Calculated properties

potassium hexafluoroiodate (space group R-3) / SevenNet-0 (machine-learned potential) (remark: doubtful) / lowest optical phonon at the zone centre (negative if imaginary) -170.7 cm⁻¹
Ir3Ga2Al (space group P4/mmm) / BEEF-vdW / lowest optical phonon at the zone centre (negative if imaginary) 66.80 cm⁻¹
platinum pernitride (space group Pa-3), +1.5% [001] uniaxial strain, lateral dimensions fixed / DFT-PBEsol / lowest optical phonon at the zone centre (negative if imaginary) 175.5 cm⁻¹ / mean electronic relative permittivity 19.31 / long-wavelength refractive index (mean over directions) 4.395
scandium tantalate (space group I-4m2), -0.75% uniaxial strain parallel to [001] / DFT-r2SCAN / lowest optical phonon at the zone centre (negative if imaginary) 104.3 cm⁻¹ / mean lattice thermal conductivity at 300 K 14.09 W/(m K) / lattice thermal conductivity across the c axis at 300 K 18.77 W/(m K) / lattice thermal conductivity along the c axis at 300 K 4.705 W/(m K) / mean lattice thermal conductivity at 300 K with a single isotope of each element 14.09 W/(m K)
AlAu3 (space group Pm-3m) / vdW-DF-cx / lowest optical phonon at the zone centre (negative if imaginary) 47.38 cm⁻¹
Ta4CoSi (space group I422), +0.8% uniaxial strain parallel to [110] / DFT-HSE06 / lowest optical phonon at the zone centre (negative if imaginary) 84.08 cm⁻¹
Al3BAs4 (space group Pmm2) / DFT-PBEsol / lowest optical phonon at the zone centre (negative if imaginary) 77.21 cm⁻¹
HOF (space group P212121), external pressure of 3 GPa / MACE-MPA-0+D3(BJ) (machine-learned potential) (remark: doubtful: it relaxed to a cell whose proportions differ from the given one's by over 8%) / lowest optical phonon at the zone centre (negative if imaginary) 106.0 cm⁻¹